Calculated properties

| Compound | Symmetry | Case | Method | Remark | Result |
|---|---|---|---|---|---|
| zinc-blende SiGe | F-43m | interstitial vanadium (V, which isn't a vacancy), an ordered alloy, charge +1, spin 2, about Td symmetry, nucleus: Si with 4 Ge at 2.38 to 2.46 Å and 1 V at 2.51 Å, 2.51 Å from the atom with the most spin, mean of 4 alike | HSE06 | the ground state is unsure; a mean over unlike nuclei or directions | ∫(ρ↑ − ρ↓) dV over the atom's Voronoi cell 0.078 electrons; spin-up minus spin-down s occupation in the atom's PAW sphere -0.005 electrons; p-orbital spin population in the atom's PAW sphere 0.003 electrons; d-orbital spin population in the atom's PAW sphere 0.012 electrons |
| initially bare W(110), then modified (added F: 3.5 per nm²) | - | recoil ejection of WF from the surface, kick along the outward normal to the group WF as a whole with ligands that it shared with its neighbours, which has 10 W-W and 1 F-W bonds to the surface and whose W lies 1.57 Å below the highest atom, 0.85 nm² cell at 0 K | PBEsol on r²SCAN geometries | the same calculation in r2SCAN missed its lab check on differences between elements' cohesive energies | neutral WF removal energy at frozen geometry 11.67 eV |